Computed values

1. MoSeTe (Cm): DFT (LDA) average electron effective mass 0.57 m_e
2. SnSiO₄ (C2): DFT-PBE average electron effective mass 0.63 m_e
3. hafnium germanate (P2₁/c): DFT-PBEsol average electron effective mass 0.42 m_e
4. In₃AsP₂ (Cmc2₁): DFT (r2SCAN) average electron effective mass 0.06 m_e
5. Pb2SSe (Pmn21): DFT-PBE (remark: doubtful: the gap is so narrow that the bands may be inverted) average electron effective mass 0.14 m_e
6. MgCd4Se5 (Cm): DFT (LDA) average electron effective mass 0.08 m_e
7. Hf2ZrSnO8 (Immm): DFT-PBEsol average electron effective mass 0.57 m_e
8. Al₇InP₄As₂Sb₂ (Cm): DFT-PBEsol average electron effective mass 0.35 m_e
9. AgPS3 (C2/m): MS2 average electron effective mass 1.69 m_e
10. Ba2ZrTiO6 (Amm2): DFT-PBEsol average electron effective mass 0.66 m_e
11. ScInN₂ (Pmmn): DFT (LDA) average electron effective mass 0.72 m_e
12. Sb2S3, sheet: DFT (r2SCAN) average electron effective mass 0.22 m_e